| formula | symmetry | method | result |
|---|---|---|---|
| MnPtS4 | C2/m | r²SCAN+rVV10 | electron effective mass in a direction tilted 6 degrees from the c axis 0.65 m0; electron mass parallel to the b-axis 0.86 m0; me* at 6° from the (100) plane normal 1.8 m0 |
| monoclinic ordered Mg0.5Hg0.5S | Cm | r2SCAN | electron mass parallel to the b-axis 0.19 m0; me* along c 0.22 m0; me* (⊥ bc) 0.24 m0 |
| tetragonal Li4OsO5 | I4/m | r2SCAN | electron effective mass in the ab plane 3.2 m0; me* along c 18 m0 |
| tetragonal BaZnCm2O5 | I4/mcm | r2SCAN | electron effective mass in the ab plane 1.0 m0; me* along c 3.8 m0 |
| monoclinic Na3Mg2TaO6 | C2/m | r2SCAN | electron mass parallel to the b-axis 1.5 m0; me* at 3° from the (100) plane normal 1.8 m0; electron effective mass in a direction tilted 3 degrees from the c axis 3.5 m0 |
| monoclinic CsEuW2O8 | C2/c | r2SCAN | me* (9° from c*) 21 m0; electron mass parallel to the b-axis 25 m0 |
| monoclinic MnICl | P2_1/m | r²SCAN+U+rVV10 | electron mass parallel to the b-axis 0.62 m0 |
| rhombohedral MnSiF6 | R-3 | r²SCAN+U | electron effective mass in the ab plane 0.59 m0; me* along c 0.61 m0 |
| tetragonal MnTaNbO6 | P4_2nm | r²SCAN+U | electron effective mass in the ab plane 2.8 m0; me* along c 1.1 m0 |
| triclinic Cu2Au2Se7 | P-1 | r²SCAN+rVV10 | electron effective mass in a direction tilted 11 degrees from the c axis 0.35 m0; effective electron mass at 21° to the b* axis 0.64 m0; conduction-band effective mass at 21° from [1−10] 1.8 m0 |
| rhombohedral Bi2MgTe4 | R-3m | r²SCAN+rVV10 | electron effective mass in the ab plane 0.21 m0; me* along c 0.34 m0 |
| monoclinic V2Sb(PO4)3 | C2/c | r²SCAN+U | conduction-band effective mass at 20° from [101] 4.0 m0; electron mass parallel to the b-axis 19 m0; conduction-band effective mass at 14° from [10−1] 20 m0 |
| monoclinic Sr2PtIrO6 | C2/m | r2SCAN | conduction-band effective mass at 25° from [101] 5.0 m0; electron mass parallel to the b-axis 7.3 m0; conduction-band effective mass at 17° from [10−1] 15 m0 |
| monoclinic Ba5CrN5 | C2/m | r²SCAN+rVV10 | me* (31° from c*) 1.1 m0; electron effective mass along a direction 31° from [100] 1.6 m0; electron mass parallel to the b-axis 2.1 m0 |
| K8P2Po | Immm | r²SCAN+rVV10 | electron mass parallel to the b-axis 0.21 m0; electron effective mass along a 0.22 m0; me* along c 0.22 m0 |
| trigonal Sr4FeRh2O9 | P321 | r²SCAN+U | me* along c 0.70 m0 |